Computed values

At the level of a mean-field microkinetic model on r2SCAN+rVV10//rev-vdW-DF2 (worse than guessing on published processes), thermal ALD of Cu on Cu(111) from Cu(acac)2, then N2O (doses: 10 Pa for 2 s then 100 Pa for 10 s, with 5 s purges, acac: acetylacetonate) (remark: this model missed its lab check; the precursor already loosens a ligand as it lands; the model has no sink for the precursor's carbon, so any that stays limits growth; saturation is unsure, as dense layers rebuild the surface; self-limited growth, with solid C favoured) shows a net Cu growth per cycle (200 °C) of 1.0 atoms/nm² and a net Cu growth per cycle (300 °C) of 3.7 atoms/nm².